First-principles data

Lu4SnC2Sb (P-6m2), on the lattice of Sc4SnC2Sb by DFT-HSE06 => density of states within about 0.2 eV of the Fermi energy 0.240 states/eV per atom
Pd3Se2 (R32), at 2.5 GPa by HSEsol => density of states within about 0.2 eV of the Fermi energy 0.271 states/eV per atom
IrIn2 (#225) by revTPSS => density of states within about 0.2 eV of the Fermi energy 0.487 states/eV per atom, mean Fermi speed 8.390 10⁵ m/s
Sc2Ag3 (#139), at 5 GPa by DFT-HSE06 => density of states within about 0.2 eV of the Fermi energy 0.463 states/eV per atom
Co2HfSi2 (I4/mmm) by DFT-PBEsol => density of states within about 0.2 eV of the Fermi energy 0.506 states/eV per atom, Drude plasma energy ħω_p averaged over directions 4.477 eV, ab-plane unscreened plasma frequency 3.726 eV, intraband plasma frequency ωp (E ∥ c) 5.691 eV, directionally averaged resistivity–mean free path product 12.19 10⁻¹⁶ Ω m², resistivity–mean free path product in the basal plane 16.30 10⁻¹⁶ Ω m²
rock salt gallium(II) telluride by SCAN => density of states within about 0.2 eV of the Fermi energy 0.369 states/eV per atom, mean Fermi speed 12.36 10⁵ m/s
Hf3SSe2Te3 (#156), biaxially strained by -4.5% in the (0001) plane, cell otherwise fixed by r2SCAN+D3(BJ) => density of states within about 0.2 eV of the Fermi energy 0.242 states/eV per atom, E_strained − E_unstrained 44.47 meV/atom, ⟨σ∥⟩ (tension positive) -6.574 GPa
ordered Ta2Ge0.5Si0.5 (#97), with the lattice vectors of Hf4GeSi by r2SCAN+rVV10 => density of states within about 0.2 eV of the Fermi energy 0.554 states/eV per atom